Computed values

r2SCAN predicts that a 2D sheet of hafnium diselenide has an electron affinity (EA) of 4.90 eV.
HSE06 predicts that a 2D sheet of zirconium diselenide (on the lattice of PtSe2) has an electron affinity (EA) of 4.98 eV.
PBE gives a 2D sheet of W$_2$SSe$_3$ (remark: doubtful) an electron affinity (EA) of 3.36 eV.
PBE+D3(BJ) gives a 2D sheet of GaInSSe an electron affinity (EA) of 4.48 eV.
PBEsol gives a sheet of WSeTe (+1.5% biaxial strain in its plane) (remark: doubtful) an electron affinity (EA) of 3.41 eV.
AM05 gives a 2D sheet of Sb$_6$STe$_8$ (+1.6% biaxial strain in its plane) an electron affinity (EA) of 4.57 eV.
PBEsol gives a 2D sheet of NbSeSCl$_2$ an electron affinity (EA) of 3.78 eV.
HSE06 predicts that a 2D sheet of W$_2$S$_3$Se (-0.5% uniaxial strain in its plane, at right angles to a shortest lattice vector) (remark: doubtful) has an electron affinity (EA) of 3.22 eV.
PBEsol gives a sheet of WSSe (+1% biaxial strain in its plane) (remark: doubtful) an electron affinity (EA) of 4.16 eV.
LDA gives a 2D sheet of Sb$_2$SeTe$_2$ (+1% uniaxial strain along a shortest lattice vector) (remark: doubtful) an electron affinity (EA) of 4.82 eV.
PBEsol+D3 predicts that a 2D sheet of bismuth trichloride has an electron affinity (EA) of 4.27 eV.
PW91 gives a 2D sheet of MoSSe (remark: doubtful) an electron affinity (EA) of 4.53 eV.